PET-OMat-S (machine-learned potential) gives TiMoGe<sub>2</sub>Si<sub>2</sub> (No. 22) a formation enthalpy of -0.4 eV per atom. LDA predicts that SrVF<sub>6</sub> (No. 166) (remark: doubtful: it includes the strain energy of another functional's geometry) has a formation enthalpy of -3.5 eV per atom. SevenNet-0 (machine-learned potential) gives Ca<sub>5</sub>Au<sub>4</sub>Ga (No. 123) a formation enthalpy of -0.8 eV per atom. MACE-MPA-0 (machine-learned potential) predicts that sodium dihydrogen orthophosphate (NaH<sub>2</sub>PO<sub>4</sub>) (No. 43) has a formation enthalpy of -2.0 eV per atom. Measurements on NaH2PO4 (P21/c) find a formation enthalpy of -1536.8 kJ/mol (298 K). PBEsol predicts that Nb<sub>2</sub>MoAl (No. 221) has a formation enthalpy of -0.1 eV per atom. PBEsol predicts that ordered Cd<sub>0.25</sub>Hg<sub>0.75</sub>S<sub>0.5</sub>Te<sub>0.25</sub>Se<sub>0.25</sub> (No. 44) (Imm2 order with 100% unlike pairs) has a formation enthalpy of -0.2 eV per atom. MS-B86bl predicts that BaLaFe<sub>2</sub>O<sub>5</sub> (No. 123) (spins ferromagnetic) (remark: doubtful: it includes the strain energy of another functional's geometry) has a formation enthalpy of -2.1 eV per atom. N12 gives Mo4Co3Ni3 (P3m1) (remark: doubtful: it includes the strain energy of another functional's geometry) a formation enthalpy of 0.2 eV per atom. r2SCAN predicts that Mg<sub>2</sub>ZnHg<sub>3</sub>O<sub>6</sub> (No. 12) has a formation enthalpy of -1.4 eV per atom. BEEF-vdW gives Zr<sub>5</sub>Se<sub>4</sub> (No. 87) (remark: doubtful: it includes the strain energy of another functional's geometry) a formation enthalpy of -1.1 eV per atom. PBEsol gives K2HgF6 (Fm-3m) a formation enthalpy of -1.8 eV per atom. vdW-DF-C09 gives Co<sub>6</sub>NiTa<sub>2</sub>Ti<sub>2</sub> (No. 156) (remark: doubtful: it includes the strain energy of another functional's geometry) a formation enthalpy of -0.2 eV per atom. r2SCAN-L gives Rb<sub>2</sub>LiNiF<sub>6</sub> (No. 225) (spins ferromagnetic) (remark: doubtful: it includes the strain energy of another functional's geometry) a formation enthalpy of -2.6 eV per atom. LAK predicts that RuN<sub>3</sub>O<sub>3</sub>Br (No. 186) (remark: doubtful: it includes the strain energy of another functional's geometry) has a formation enthalpy of -0.2 eV per atom. WC gives Ga2AsBi (I-42d) a formation enthalpy of -0.1 eV per atom. r2SCAN predicts that SrCuIn3 (I4mm) has a formation enthalpy of -0.4 eV per atom.